tetragonal HfZr2Ni4Sb4 in I-42m, no. 121 by r²SCAN -> bulk over shear modulus 1.71, longitudinal sound speed 5.09 km/s, transverse sound speed 2.92 km/s, mean sound speed 3.24 km/s, Debye temperature 355 K, minimum lattice thermal conductivity 0.82 W/(m K)
CoMnGaO4 in P4122 by r²SCAN+U -> energy above hull 19 meV/atom, density 5.53 g/cm³
monoclinic Fe3Co in C2/m, no. 12 by r²SCAN -> elastic constant (C46) -14.1 GPa
monoclinic CaGa2GeO6 in C2/c, no. 15 by HSE06 -> calculated least direct gap 4.61 eV, calculated band gap with spin-orbit coupling 4.56 eV
trigonal BaSrPtAu in P3m1, no. 156 by r²SCAN -> electrons per atom (filled shells, Ba 5p) 6.0, band centre from the Fermi level (filled shells, Ba 5p) -13.93 eV, electrons per atom (filled shells, Pt 5d) 9.4, band centre from the Fermi level (filled shells, Pt 5d) -2.78 eV, electrons per atom (filled shells, Au 5d) 9.8, band centre from the Fermi level (filled shells, Au 5d) -4.76 eV
monoclinic CsNbSBr4 in C2, no. 5 by r²SCAN+rVV10 -> shear modulus 8.3 GPa, Young's modulus 20.8 GPa, Poisson ratio 0.25, density 4.25 g/cm³, hydrostatic bulk modulus 13.3 GPa, universal anisotropy index 1.4
Na2Cr(CO3)(SO4) in P21/m by r²SCAN+U -> formation energy -1.85 eV per atom
trigonal Bi4SiSe7 in P-3m1, no. 164 by r²SCAN+rVV10 shifted to the HSE06 gap -> refractive index at 589 nm (across c) 5.59, refractive index at 589 nm (along c) 5.82